Calculated properties

slab model of the monoclinic HfO2 (-111) surface (P21/c, free-standing, 6 cation layers), adsorbate 2 H2O on each face, 2 La on Hf site(s) and 1 O vacancy per 44 Å² surface cell, dopants centred in the film | LDA on r²SCAN+rVV10 geometries (remark: not checked against measurements; sensitive to the arrangement of H) | magnitude of the change on doping in the vacuum-level step: 0.29 eV
Ru(0001)-(2×2)-O (0.25 ML, hcp sites) after adsorption of 15.9 F/nm², removal of one surface atom as RuF2(g), surface unit cell of 1.01 nm² | r²SCAN+rVV10 (remark: not checked against measurements; a rebuilt layer, which a real surface needn't reach; an upper bound) | removal energy (at the easiest site found, with any ligands taken from the surface): 3.90 eV
alpha-cristobalite SiO2 (101) surface carrying 4.9 × 10¹⁴ single silanols/cm², band of the Hf-O stretch of OH bonded to Hf (mixed with the bend of OH bonded to Hf; the 3rd highest in wavenumber of 3 such; 2 modes per cell) at the reacting site before the step Hf-O-H* + SiCl4 → Hf-O-SiCl3* + HCl (earlier: HfCl4 binds at O-H and loses Cl as HCl, then H2O replaces the grafted group's Cl with OH, releasing HCl (three times)), 1.6 nm² supercell | r²SCAN+rVV10 (remark: not checked against measurements) | infrared intensity (per cell, field normal to the surface): 14 km/mol
an O vacancy near the interface of Al2O3 on GaN(0001), 1.1 Å into the amorphous Al2O3 from interface 1, the Ga face, (0001), of GaN against Al2O3, total charge +2, reaction: H in the O vacancy + H on a nearby anion → the vacancy + H2 | r²SCAN + harmonic transition-state theory (remark: one path at one site in one model; only H's modes are counted; no tunnelling; not checked against measurements) | kinetic isotope effect on the forward rate, hydrogen over deuterium (at 125 °C): 2.7 | kinetic isotope effect on the forward rate, hydrogen over deuterium (at 400 °C): 2.0 | kinetic isotope effect on the reverse rate, hydrogen over deuterium (at 125 °C): 1.6 | kinetic isotope effect on the reverse rate, hydrogen over deuterium (at 400 °C): 1.7
bare GaN(10-10), reacted AlMe3 (split into CH3Al (on Ga and N) and 2 × CH3 (on Ga)), coverage 1.01 per nm² | r²SCAN on r²SCAN+rVV10 geometries (remark: other products may be lower) | shift of the vacuum level by the adsorbate (relative to the adsorbate-free surface): -0.28 eV
fluorine-terminated m-HfO2(-111) with a F surface density of 18.3 nm⁻², reaction Hf(tfac)* + 3 F* → Hf vacancy + HfF3(tfac)(g) (tfac = trifluoroacetylacetonate) at a top Hf atom (originally bonded to 6 F; already out on the surface, 6.3 Å from its lattice site), rebuilt surface geometry, in-plane cell area 1.31 nm² | RPBE//r²SCAN+rVV10 (remark: not checked against measurements; the surface has many rebuilt forms, and lower ones may exist; the surface is metastable, as it has a lower form) | desorption energy of the etch product: 0.52 eV
NbAs [I41md], free-standing 0.68 nm thick (112) film, 6 atomic layers, unlike faces with the top one Nb-terminated, with 3.2 N atoms/nm² adsorbed in an ordered layer on the top face, 300 K, current along [11-1] | RPBE on rescaled r²SCAN geometries (remark: not checked against measurements; functionals differ widely on its moments) | ballistic conductance per width (Fermi level shifted by -0.2 eV): 1.31 G₀/nm | ballistic conductance per width (Fermi level shifted by -0.1 eV): 1.34 G₀/nm | ballistic conductance per width (Fermi level shifted by +0.1 eV): 2.57 G₀/nm | ballistic conductance per width (Fermi level shifted by +0.2 eV): 2.63 G₀/nm
(100)-oriented Si0.5Ge0.5 with a bare surface (tilted dimers, p(2×2) superstructure), intact adsorbed EtOH, at a coverage of 0.82/nm² | r²SCAN on r²SCAN+rVV10 geometries (remark: one random arrangement of the alloy) | shift of the vacuum level by the adsorbate (relative to the adsorbate-free surface): -0.75 eV
amorphous ternary oxide containing indium and zinc in a mole ratio of 5 to 1, In atom (bonded to 6 O at 2.04 to 2.47 Å), defect-free, melt-quenched sample 6 | r²SCAN with semicore states (remark: such values missed their lab check, which had only other elements; a learned potential made the glass) | quadrupole coupling C_Q of ¹¹⁵In: -230 MHz
α-quartz GeO2 [P3_121, No. 152], substitutional F impurity at the O site (FO), μ_tot(q = 0) = 1 μB, μ_tot(q = -1) = 0 μB, q = 0 in a metastable atomic configuration | DD-r²SCAN (remark: one charge is never the lowest (negative U); it has rearranged away from the named sites; such values missed their lab check) | vertical emission energy if radiative (electron capture at charge 0): 0.17 eV | vertical photoionization energy (electron release from charge -1): 5.33 eV | vertical emission energy if radiative (hole capture at charge -1): 2.49 eV | vertical photoionization energy (hole release from charge 0): 7.65 eV
SiBr(CH3)3* fragmentation step giving SiBr(CH3)2* + CH3* on an W(110) slab | RPBE//rev-vdW-DF2 (remark: not checked against measurements) | reaction energy (each species adsorbed separately): 1.54 eV
MoO2(acac)2 adsorbed on Mo(321) precovered with 5.4 CH3 per nm², 1.67 nm² cell, acac: acetylacetonate | rev-vdW-DF2 (remark: this method missed its lab check on clean surfaces; the layer rearranges into a higher form than its reference, and a lower one may exist; the search may have missed a lower arrangement of the layer) | adsorption energy (negative if bound): -4.81 eV